Task: estimate the MACE-MPA-0 (machine-learned potential) result for ordered Sn0.5Ge0.2Si0.3 [Imm2, no. 44].
Answer: bulk modulus 55 GPa

Task: estimate the r²SCAN result for zinc-blende GaSb [F-43m, no. 216].
Answer: bulk modulus 52 GPa
In experiments on it, the bulk modulus is 56 GPa (zincblende).

Task: estimate the GGA-PBEsol result for Ir4Ni2AlIn5 [I4/mmm].
Answer: bulk modulus 180 GPa

Task: estimate the GGA-PBEsol result for Ti2Pt2GePb [R3m, no. 160].
Answer: bulk modulus 149 GPa

Task: estimate the PET-OMat-S (machine-learned potential) result for LuZrTi2P2 [I4mm].
Answer: bulk modulus 125 GPa

Task: estimate the GGA-PBEsol result for Ti3Ni3InGa2 [Amm2, no. 38].
Answer: bulk modulus 153 GPa

Q: What does PET-MAD-S 1.6 (machine-learned potential) give for Sr2Sc2InGa [Imma, no. 74]?
A: The bulk modulus is 42 GPa.

Task: estimate the GGA-PBEsol result for MgCdAl4O8 [F-43m, no. 216].
Answer: bulk modulus 190 GPa

Q: What does PET-MAD-S 1.6 (machine-learned potential) give for In3GaTeSeS2 [Pm, no. 6]?
A: The bulk modulus is 24 GPa.

Q: What does GGA-PBEsol give for AgGaSe2 [P-4m2, no. 115]?
A: The bulk modulus is 60 GPa.
In experiments on AgGaSe2 (chalcopyrite, I-42d), the bulk modulus is 59.8 GPa.

Q: What does GGA-PBEsol give for LaYPt2 [Amm2, no. 38]?
A: The bulk modulus is 103 GPa.

Q: What does MACE-MPA-0 (machine-learned potential) give for CdFe2SiP [I4mm, no. 107]?
A: The bulk modulus is 128 GPa.